First-principles data

* uncovered (-111) face of HfO2 in the monoclinic phase, one impact of a neutral 50 eV Ar atom, incident along the normal, on a line that passes 0.83 Å from O 1.0 Å below the top and 1.46 Å from Hf 1.5 Å below the top, slab at 0 K, depths below the host's highest atom, negative above it: r²SCAN molecular dynamics (remark: one trajectory, not a mean) depth of the projectile (at 26.5 fs) 0.69 Å, depth of the projectile (at 31.8 fs) 0.97 Å, depth of the projectile (at 93.7 fs) 2.69 Å, depth of the projectile (at 214.4 fs) 1.00 Å, depth of the projectile (at 279.7 fs) -0.44 Å, depth of the projectile (at 339.9 fs) -2.82 Å
* freestanding (001)-oriented rutile SnO2 (P42/mnm) film 8 cation layers thick, bare: r²SCAN+rVV10 (remark: the same calculation in HSE06 missed its lab check; the k-mesh can miss a band edge) ionisation energy (from the bulk band edge, mean of both faces) 6.69 eV
* gas-phase reaction GeH2(OMe2) → GeH2 + Me2O: a collision-limit estimate on CCSD(T)//PBE0-D3(BJ) (remark: not checked against measurements) log10 of an upper bound on the high-pressure rate constant in s⁻¹ (200 °C) 9.3, log10 of an upper bound on the high-pressure rate constant in s⁻¹ (300 °C) 10.5, log10 of an upper bound on the high-pressure rate constant in s⁻¹ (400 °C) 11.4
* amorphous multicomponent oxide with In, Ga and Zn cations in a mole ratio of 1:1:4, Zn atom (neighbours O at 1.89, 1.91 and 1.92 Å; nearest metal Zn at 2.85 Å; 2.32 Å from the defect) at an O vacancy (charge +2; the missing O was bonded to 1 In, 1 Ga and 1 Zn; nearest metals In at 2.2 Å, Zn at 2.3 Å, Ga at 2.8 Å, Zn at 3.1 Å and Zn at 3.4 Å): r²SCAN ΔSCF (remark: not checked against measurements; a learned potential made the glass; without the cell's charged background, about 0.2 eV higher per unit of positive charge) core-level Zn 2p binding-energy shift (relative to its element's mean in the defect-free film) 0.87 eV
* B/P co-doped amorphous silica (3 B and 2 P per 14 Si, Si28B6P4O75 supercell), one HF molecule, at one cell's bottleneck, in a ring of 6 Si, 1 B and 7 O atoms, centred 1.99 Å from the nearest atom of the undisturbed glass, closest contact H to O 1.60 Å, at the transition state: r²SCAN+rVV10 (remark: the glass is a bond-switching model; for the intact gas, which may also react with the glass) harmonic wavenumber of the guest with the glass held still (highest mode) 3420 cm-1, harmonic wavenumber of the guest with the glass held still (2nd highest mode) 850 cm-1, harmonic wavenumber of the guest with the glass held still (3rd highest mode) 590 cm-1, harmonic wavenumber of the guest with the glass held still (4th highest mode) 330 cm-1, harmonic wavenumber of the guest with the glass held still (5th highest mode) 270 cm-1
* β-Si3N4(0001) with 6.0 NH2 and 6.0 NH per nm², band of the twist of NH2 bonded to Hf and Si (mixed with the wag of NH2 bonded to Hf and Si; the higher in wavenumber of 2 such; one mode per cell) at the reacting site after the step N-HfCl3* + NH3 → N-HfCl2(NH2)* + HCl (earlier: HfCl4 binds at N-H and loses Cl as HCl), 1.5 nm² cell: r²SCAN+rVV10 (remark: not checked against measurements; the product may have lower forms) infrared intensity (per cell, field normal to the surface) 21 km/mol
* W monomer on Ru(0001) with a quarter of the first-layer atoms replaced by Mn: r²SCAN+rVV10 (remark: this method missed its lab check on metal adatoms; the added element's arrangement is assumed) adsorption energy from the free atom (negative if bound) -7.010 eV
* O vacancy with 2 added H atoms near the amorphous Al2O3/amorphous InGaZnO4 interface, 6.4 Å into the amorphous InGaZnO4 from interface 1: HISS (remark: one site in one model; the defect moves or rebonds away from this site; a lower structure may be missing; includes a wider rearrangement of the stack; not checked against measurements) binding energy (positive if bound) relative to 2 free H atoms (charge +2 before and after) 5.51 eV
* H interstitial at the NiSi2(111)/3C-SiC(111) coincidence interface with both sides Si-terminated, one solute atom per 1.13 nm², matched at 9:13 surface cells, rotated by 13.9°, SiC strained by 2.9% and 2.9%: RPBE (remark: the same calculation in r2SCAN missed its lab check; an idealized interface, with no sites tried inside the SiC; the conductor would break within itself first; includes a transfer of charge that parted faces wouldn't have) Rice-Wang change in the work of separation per solute atom (negative if embrittling) (solute on the SiC fracture surface) -1.85 eV
* α-TeO2 (space group P41212), P on Te's site: DD-RSH-CAM (remark: this method missed its lab check) highest stable charge 1 e, lowest stable charge -1 e
* gas-phase dissociative ionization e⁻ + furan → C4H3O⁺ (SMILES [c]1ccoc1) + H + 2 e⁻: PBE0-D3(BJ)//ωB97X-D3(BJ) thermochemical threshold energy at 0 K 13.82 eV
* alpha-quartz SiO2 (space group P3221), Br on O's site, net spin 1 μB at charge 0 and 0 μB at charge -1: HISS (remark: such barriers missed their lab check, and real ones can be far lower) classical capture barrier from the configuration-coordinate curves (electron capture at charge 0) 0.06 eV, Marcus capture barrier (electron capture at charge 0) 0.00 eV, Marcus capture barrier (hole capture at charge -1) 1.81 eV
* wurtzite GaN with Ti on 12.5% of the cation sites and compensating vacancies on 4.17% of the cation sites, stress-free, one quasi-random Ga40Ti6N48 cell, single domain: PBEsol (remark: not checked against measurements) piezoelectric constant e33 0.94 C/m², piezoelectric constant e31 -0.33 C/m², piezoelectric constant e15 -0.23 C/m², piezoelectric constant e31,f of a clamped film -0.63 C/m²
* clean (110) surface of molybdenum, one impact of a neutral 15 eV Ar atom, incident along the normal, aimed at a point 0.1 Å from the highest Mo atom, on a line that passes 0.10 Å from Mo at the top and 1.47 Å from Mo 2.1 Å below the top, slab at 0 K, depths below the host's highest atom, negative above it: r²SCAN molecular dynamics (remark: one trajectory, not a mean) distance from the projectile to its nearest atom (at 1.3 fs) 4.19 Å, distance from the projectile to its nearest atom (at 8.9 fs) 3.54 Å, distance from the projectile to its nearest atom (at 16.6 fs) 2.89 Å, distance from the projectile to its nearest atom (at 24.3 fs) 2.24 Å, distance from the projectile to its nearest atom (at 35 fs) 1.65 Å, distance from the projectile to its nearest atom (at 55.1 fs) 2.98 Å
* otherwise clean Si(001)-2×1, band of the Ge-H stretch of GeH bonded to three Si (one mode per cell) at the reacting site before the step H* + H* → H2(g) (at the two atoms of one dimer (Si-H and Ge-H)), 2.4 nm² cell: r²SCAN+rVV10 mean length of the stretching bonds 1.538 Å, Cartesian force constant between the bond's two atoms (along the bond) 15.1 eV/Å²
* a-Ta3N5, reaction Ta-N + H2O → Ta-OH + H-N of one molecule with one Ta-N bond, at one 2.17 Å bond picked as typical, with the attacked Ta bonded to 7 N, and the leaving N to 3 Ta at angles of 98° and 100° to the bond, in the product: r²SCAN+rVV10 (remark: a learned potential made the glass; other bonds change too; the molecule falls apart with no barrier; the attacked bond doesn't fully break) distance from the attacked Ta to the leaving N 2.30 Å, distance from the attacked Ta to the molecule's O 2.08 Å, distance from the molecule's O to the transferred H 2.57 Å, distance from the leaving N to the transferred H 1.03 Å
* the aqueous equilibrium [NiCl3(H2O)3]⁻ ⇌ [NiCl3(OH)(H2O)]²⁻ + H2O + H⁺: ωB97M-V/C-PCM//B3LYP-D4 with no outer waters and a literature proton hydration energy (remark: the same calculation in ωB97M-V/SMD missed its lab check; a species may have a lower form) pKa at 25 °C 16.5
* layer of adsorbed NO on silicon-terminated Mo5Si3 (110), 1.01 nm² cell: RPBE//rev-vdW-DF2 (remark: not checked against measurements) mean adsorption energy per adsorbate (negative if bound) (1.0 per nm²) -1.98 eV, mean adsorption energy per adsorbate (negative if bound) (4.0 per nm²) -1.80 eV, mean adsorption energy per adsorbate (negative if bound) (5.0 per nm²) -1.63 eV, mean adsorption energy per adsorbate (negative if bound) (6.0 per nm²) -1.59 eV
* Σ5 (210) symmetric tilt grain boundary about the [001] axis in L12 Al3Sc, with Ag substituting for Al, 2.68 solute atoms per nm²: PBEsol + Landauer transport (remark: the same calculation in r2SCAN missed its lab check on pure metals' clean boundaries; may not be converged) specific resistance added to the clean boundary's 0.76 fΩ m², specific resistance 2.24 fΩ m², mean electron reflection probability 56.4 %, Landauer conductance per area 0.2521 ×10¹⁵ S/m²
* gas-phase reaction OCHCHCO → CHCHO + CO: a collision-limit estimate on ωB97M(2)//PBE0-D3(BJ) with Lindemann falloff (remark: not checked against measurements; a species has a lower, rearranged form; the products need a change of spin) log10 of an upper bound on the rate constant in s⁻¹ (300 °C, in 100 Pa of N2) -12.4
* amorphous multicomponent oxide with In, Ga and Zn cations in a mole ratio of 4:2:3, O atom (bonded to 2 In and 1 Zn; 3.81 Å from the defect) at interstitial H (charge -1; as a hydroxyl; nearest metals Zn at 2.3 Å, Ga at 2.5 Å, Zn at 2.6 Å, In at 2.8 Å and Zn at 2.9 Å): HSE06 on r²SCAN geometries (remark: such values missed their lab check; a learned potential made the glass; it may ionize in a larger cell; metals trap two of the electrons, and in HSE06 such forms are almost never as stable as charge +1; includes a lasting rearrangement of the glass) quadrupole coupling C_Q of ¹⁷O 4.19 MHz
* amorphous In-Ga-Zn oxide (In:Ga:Zn = 1:2:1), O atom (of a hydroxyl; neighbours Ga at 2.03 Å (which has 5 O), Ga at 2.05 Å (5 O), Zn at 2.22 Å (5 O); H at 0.981 Å; 0.98 Å from the defect) at interstitial H (charge +1; as a hydroxyl; nearest metals Ga at 2.4 Å, Ga at 2.4 Å, Zn at 2.4 Å, Ga at 2.7 Å and Zn at 2.9 Å), 1 eV broadening, energy scale calibrated to ZnO's measured peak: r²SCAN with half a core hole (remark: such values missed their lab check; a learned potential made the glass) onset of the O K-edge absorption (where the cross-section reaches 0.25 Mb) 533.64 eV, centroid of the O K-edge absorption (over 528 to 548 eV) 540.40 eV, peak energy of the O K-edge absorption (1st of 3 peaks) 535.3 eV, peak energy of the O K-edge absorption (2nd of 3 peaks) 539.1 eV, peak energy of the O K-edge absorption (3rd of 3 peaks) 541.5 eV
* CoSi2 (space group Fm-3m), randomly distributed Co vacancies, 5.8 per 100 lattice sites, or 17% of the Co sites: LDA on PBEsol geometries density of states at the Fermi level 0.30 states/(eV atom)
* gas-phase dissociation HMe-amd → CH3NC(CH3)NH + CH3, parent molecule: N,N'-dimethylacetamidine: ωB97M-V//ωB97X-D3(BJ) (remark: not checked against measurements) bond dissociation energy at 0 K 3.36 eV
* Nb on Se's site in free-standing monolayer 2H-WSe2: dielectric-dependent range-separated hybrid r²SCAN most stable charge with Fermi level in mid gap 0.00 e, highest stable charge 1 e, lowest stable charge -1 e
* reaction CHCCHO* + O* → CHCCO* + OH* on the Cu(111) surface: harmonic transition-state theory on r²SCAN+rVV10//rev-vdW-DF2 (remark: the same calculation in rev-vdW-DF2 missed its lab check on barriers) log10 of the forward rate constant in s⁻¹ (200 °C, per site at unit coverages) 2.4, log10 of the forward rate constant in s⁻¹ (300 °C, per site at unit coverages) 4.4, log10 of the forward rate constant in s⁻¹ (400 °C, per site at unit coverages) 5.8, log10 of the backward rate constant in s⁻¹ (300 °C, per site at unit coverages) 1.9
* Co at the Σ3 (111)[1-10] symmetric tilt grain boundary in bcc Nb, one solute atom per 0.76 nm²: PBEsol (remark: only its sign in r2SCAN was checked against measurements; a lower structure of the clean boundary exists) Rice-Wang change in the work of separation per solute atom (negative if embrittling) (solute at its most stable site on either fracture surface) 0.64 eV
* neutral Li atom interacting with a neutral Ca atom in vacuum, lowest electronic state found, relative to the separate atoms: scalar-relativistic MP2 (remark: not checked against measurements) interaction energy (2.2 Å apart) 1.700 eV, interaction energy (2.4 Å apart) 1.007 eV, interaction energy (2.6 Å apart) 0.518 eV, interaction energy (2.8 Å apart) 0.215 eV, interaction energy (3 Å apart) 0.049 eV
* native oxide of tungsten, modeled as amorphous WO3 with 4.1 OH per nm², reaction O-[C3H9Si]* + MoO2Cl2 → O-MoOCl2(O[C3H9Si])* at a full inhibitor layer of (dimethylamino)trimethylsilane (bound by SiMe3(NMe2) + H* → SiC3H9* + C2H7N; 2.7 per nm²), less one molecule per cell,, 1.46 nm² cell, gas at 10 Pa: transition-state theory on r²SCAN+rVV10 (remark: not checked against measurements; one patch of a glass that a learned potential made; the product can fall back, so it assumes a further step that takes 1 s; with estimated vibrations) log10 of the net rate per site in s⁻¹, ignoring competing reactions (250 °C) -9.7, log10 of the net rate per site in s⁻¹, ignoring competing reactions (400 °C) -9.4, log10 of the net rate per site in s⁻¹, ignoring competing reactions (550 °C) -10.4
* C11b MoSi2 with P substituted on Si sites at the (114)[1-10] symmetric tilt grain boundary, one solute atom per 0.81 nm²: PBEsol (remark: not checked against measurements; the fracture surfaces are metastable) Rice-Wang change in the work of separation per solute atom (negative if embrittling) (solute left where the cleavage finds it) -0.29 eV
* Ta(NH)I_ads → Ta(HI)N_ads on TaN(10-11) (ε phase, N surface termination): RPBE//rev-vdW-DF2 (remark: only an estimate, as no saddle converged) activation barrier from the adsorbed reactant 2.64 eV
* atomic C adsorbed on Co/Si-terminated CoSi(100): rev-vdW-DF2 (remark: the surface itself rearranges) shortest bond from adsorbate C to surface Si 1.81 Å, shortest bond from adsorbate C to surface Co 1.97 Å